Simulation summary

Calculations on an O atom (bonded to 3 Ga; 3.33 Å from the defect) at interstitial H (charge -1; as a hydroxyl; nearest metals Ga at 2.6 Å, Ga at 2.6 Å, Ga at 2.8 Å, Ga at 2.8 Å and Ga at 2.9 Å) in amorphous Ga2O3 with HSE06 on r2SCAN geometries (remark: such values missed their lab check; a learned potential made the glass; metals trap two of the electrons, and in HSE06 such forms are almost never as stable as charge +1) yield a quadrupole coupling C_Q of ¹⁷O of 5.39 MHz.
Calculations on an O atom (bonded to 1 In and 2 Ga; 3.57 Å from the defect) at an O vacancy holding two H (charge 0; as two H on metals; the missing O was bonded to 1 In, 1 Ga and 2 Zn; nearest metals In at 1.9 Å, Ga at 2.0 Å, Zn at 2.1 Å, Zn at 2.2 Å and Zn at 3.6 Å) in amorphous In-Ga-Zn oxide (In:Ga:Zn = 2:1:1) with HSE06 on r2SCAN geometries (remark: such values missed their lab check; a learned potential made the glass; the sign means little, as η is near 1) yield a quadrupole coupling C_Q of ¹⁷O of 4.62 MHz.
Calculations on an O atom (bonded to 2 In and 2 Zn; 3.13 Å from the defect) at an O vacancy (charge +2; the missing O was bonded to 4 In; nearest metals In at 2.2 Å, In at 2.5 Å, In at 2.6 Å, In at 2.6 Å and Zn at 2.9 Å) in amorphous In-Zn oxide (In:Zn = 1:3) with LAK on r2SCAN geometries (remark: such values missed their lab check; a learned potential made the glass) yield a quadrupole coupling C_Q of ¹⁷O of 2.51 MHz.
With LAK on r2SCAN geometries, we obtain for an O atom (bonded to 2 In and 1 Ga; 2.62 Å from the defect) at an O vacancy (charge +2; the missing O was bonded to 2 In and 2 Ga; nearest metals Ga at 2.2 Å, In at 2.6 Å, In at 2.7 Å, Ga at 2.7 Å and Ga at 3.4 Å) in indium gallium oxide (amorphous, 2 In per 1 Ga) (remark: such values missed their lab check; a learned potential made the glass) a quadrupole coupling C_Q of ¹⁷O of 5.31 MHz.
With HSE06 on r2SCAN geometries, we obtain for an O atom (bonded to 1 In and 2 Ga; 2.98 Å from the defect) at an O vacancy holding one H (charge -1; as H on metal; the missing O was bonded to 1 In and 2 Ga; nearest metals Ga at 1.6 Å, Ga at 2.2 Å, In at 2.5 Å, Ga at 2.7 Å and Ga at 3.5 Å) in amorphous In-Ga-Zn oxide (In:Ga:Zn = 2:3:1) (remark: such values missed their lab check; a learned potential made the glass; it may ionize in a larger cell; metals trap two of the electrons, and in HSE06 such forms are almost never as stable as charge +1) a quadrupole coupling C_Q of ¹⁷O of 5.12 MHz.
With r²SCAN, we obtain for an O atom (bonded to 1 In, 1 Ga and 2 Zn at 1.92 to 2.25 Å) in reduced-density amorphous InGaZnO4 (ρ = 5.24 g cm⁻³) (sample 2, generated by quenching, no defect introduced) (remark: such values missed their lab check; a learned potential made the glass) a quadrupole coupling C_Q of ¹⁷O of 1.70 MHz and a field-gradient asymmetry η of 0.80.
With HSE06 on r2SCAN geometries, we obtain for an O atom (bonded to 2 Ga and 1 Zn; 2.66 Å from the defect) at an O vacancy holding one H (charge -1; as H on metal; the missing O was bonded to 1 In, 1 Ga and 1 Zn; nearest metals Ga at 2.0 Å, In at 2.1 Å, Zn at 2.4 Å, In at 3.2 Å and Zn at 3.5 Å) in amorphous In-Ga-Zn oxide (In:Ga:Zn = 1:1:4) (remark: such values missed their lab check; a learned potential made the glass; it may ionize in a larger cell; metals trap two of the electrons, and in HSE06 such forms are almost never as stable as charge +1) a quadrupole coupling C_Q of ¹⁷O of -3.86 MHz.
Calculations on an O atom (bonded to 3 Ga at 1.86 to 1.92 Å) in indium gallium oxide (amorphous, 1 In per 2 Ga) (sample 1, generated by quenching, no defect introduced) with r2SCAN with semicore states (remark: such values missed their lab check; a learned potential made the glass) yield a quadrupole coupling C_Q of ¹⁷O of 4.94 MHz.
Calculations on an O atom (bonded to 3 Ga; 3.83 Å from the defect) at interstitial H (charge -1; as a hydroxyl; nearest metals Ga at 2.4 Å, Ga at 2.7 Å, In at 2.7 Å, Ga at 2.9 Å and Ga at 3.6 Å) in indium gallium oxide (amorphous, 1 In per 5 Ga) with HSE06 on r2SCAN geometries (remark: such values missed their lab check; a learned potential made the glass; metals trap two of the electrons, and in HSE06 such forms are almost never as stable as charge +1; includes a lasting rearrangement of the glass) yield a quadrupole coupling C_Q of ¹⁷O of 5.82 MHz.
Calculations on an O atom (bonded to 3 In; 2.95 Å from the defect) at an O vacancy (charge 0; the missing O was bonded to 3 In; nearest metals In at 1.4 Å, In at 2.1 Å, In at 2.2 Å, In at 3.2 Å and In at 3.6 Å) in amorphous In-Ga-Zn oxide (In:Ga:Zn = 10:1:1) with r²SCAN (remark: such values missed their lab check; a learned potential made the glass) yield a quadrupole coupling C_Q of ¹⁷O of 5.65 MHz and a field-gradient asymmetry η of 0.34.
With LAK on r2SCAN geometries, we obtain for an O atom (bonded to 1 In and 3 Zn; 3.27 Å from the defect) at an O vacancy (charge +2; the missing O was bonded to 4 Zn; nearest metals Zn at 2.1 Å, Zn at 2.5 Å, Zn at 2.6 Å, Zn at 2.7 Å and Zn at 3.7 Å) in amorphous In-Zn oxide (In:Zn = 1:5) (remark: such values missed their lab check; a learned potential made the glass; includes a lasting rearrangement of the glass) a quadrupole coupling C_Q of ¹⁷O of 3.22 MHz.
Calculations on an O atom (bonded to 2 In and 1 Ga at 1.82 to 2.11 Å) in amorphous phase of In-Ga-Zn-O with 2:2:1 cation stoichiometry (sample 3, generated by quenching, no defect introduced) with LAK on r2SCAN geometries (remark: such values missed their lab check; a learned potential made the glass) yield a quadrupole coupling C_Q of ¹⁷O of 4.67 MHz.